DFT results

polar orthorhombic (Pca21) HfO2, (101) film at +1% biaxial strain by r²SCAN+rVV10 -> average AIM (Bader) charge of Hf 2.74 e, average AIM (Bader) charge of O -1.37 e
polar o-phase of Hf0.5Zr0.5O2 (Pca2₁), (111) film at +2% biaxial strain, one quasi-random Hf16Zr16O64 cell by r²SCAN+rVV10 -> average AIM (Bader) charge of Hf 2.73 e, average AIM (Bader) charge of Zr 2.69 e, average AIM (Bader) charge of O -1.36 e